Simulation summary

Compound, Space group, Functional, Result
C14H19NO, P21, r2SCAN+rVV10, ΔE(VB1–VB2) 0.00 eV
C4H4Mn3O10P2, P-1, r2SCAN+U+rVV10, bulk/shear modulus ratio 2.27; speed of sound (longitudinal) 5.17 km/s; transverse sound velocity 2.72 km/s; average sound velocity 3.04 km/s; θ_D 412 K; minimum lattice thermal conductivity κ_min 1.2 W/m-K